Calculated properties

Q: What does PBEsol on HSE06 geometries give for N incorporated on the O sublattice complexed with Sc incorporated on the Hf sublattice in HfO2 in Pca2_1, orthorhombic (charge +1, spin 1/2, on the O site with 3 Hf at a mean 2.10 Å, about C1 symmetry, nucleus: O with 4 Hf at 2.12 to 2.29 Å, 2.5 Å from the atom with the most spin) (remark: the electron may be partly the host's own)?
A: The isotropic ¹⁷O hyperfine coupling a is -5.90 MHz, the axial ¹⁷O hyperfine coupling b (A∥ = a + 2b) is -3.52 MHz, the quadrupole coupling eQVzz/h of ¹⁷O is -1.41 MHz and the net spin on the atom (in its Voronoi cell) is 0.020 electrons.